First-principles data

crystal; space group; functional; result
Cu2La2AsO2S; P4mm, No. 99; r²SCAN; "Bader volume averaged over La sites 19.3 Å³; Bader volume averaged over Cu sites 13.6 Å³; Bader volume averaged over As sites 25.6 Å³; Bader volume averaged over O sites 12.9 Å³; Bader volume averaged over S sites 23.7 Å³"
TaAs2; C2/m; r²SCAN; "Bader volume averaged over Ta sites 13.8 Å³; Bader volume averaged over As sites 20.2 Å³"